crystal	space group	case	theory	remark	surface energy [J/m²]
double perovskite Sr<sub>2</sub>ScSbO<sub>6</sub>	P2<sub>1</sub>/c, No. 14	(11-3) facet	r2SCAN+rVV10	-	1.69
La4Mg3Co2	P2/m	(100) surface	r²SCAN	-	0.71
stannite Cu2ZnGeS4	I-42m, No. 121	(110) surface	r²SCAN	may be polar	0.62
NbBe<sub>2</sub>	P6<sub>3</sub>/mmc, No. 194	(0001) facet	r2SCAN+rVV10	-	2.81